[harmonic transition-state theory on r²SCAN+rVV10//rev-vdW-DF2] CH3NC(CH3)(O)NCH3* decomposition to Me-amd* and O* over Ru(10-15), Me-amd: N,N'-dimethylacetamidinate (remark: the same calculation in rev-vdW-DF2 missed its lab check on barriers): log10 of the forward rate constant in s⁻¹ (200 °C) = 7.6, log10 of the forward rate constant in s⁻¹ (300 °C) = 8.6, log10 of the forward rate constant in s⁻¹ (400 °C) = 9.4, log10 of the backward rate constant in s⁻¹ (300 °C, per site at unit coverages) = -5.4
[harmonic transition-state theory on rev-vdW-DF2] the reaction MoO(PhEt)* → MoO* + PhEt* on Mo(111), PhEt: ethylbenzene (remark: this method missed its lab check on barriers): log10 of the forward rate constant in s⁻¹ (200 °C) = 5.1, log10 of the forward rate constant in s⁻¹ (300 °C) = 6.5, log10 of the forward rate constant in s⁻¹ (400 °C) = 7.5, log10 of the backward rate constant in s⁻¹ (300 °C, per site at unit coverages) = 8.6
[harmonic transition-state theory on RPBE//rev-vdW-DF2] Ir(acac)3* + O* → Ir(CH3C(O)CC(CH3)O)(acac)2* + OH* on Ir(211), acac: acetylacetonate: log10 of the forward rate constant in s⁻¹ (200 °C, per site at unit coverages) = 1.7, log10 of the forward rate constant in s⁻¹ (300 °C, per site at unit coverages) = 3.7, log10 of the forward rate constant in s⁻¹ (400 °C, per site at unit coverages) = 5.1, log10 of the backward rate constant in s⁻¹ (300 °C, per site at unit coverages) = 2.3
[harmonic transition-state theory on r²SCAN+rVV10//rev-vdW-DF2] step in which adsorbed CH3CH and adsorbed O react to give adsorbed CH2CH and adsorbed OH on Rh(111) (remark: the same calculation in rev-vdW-DF2 missed its lab check on barriers; the slab's lower magnetic state isn't used): log10 of the forward rate constant in s⁻¹ (200 °C, per site at unit coverages) = -1.7, log10 of the forward rate constant in s⁻¹ (300 °C, per site at unit coverages) = 0.8, log10 of the forward rate constant in s⁻¹ (400 °C, per site at unit coverages) = 2.6, log10 of the backward rate constant in s⁻¹ (300 °C, per site at unit coverages) = 1.8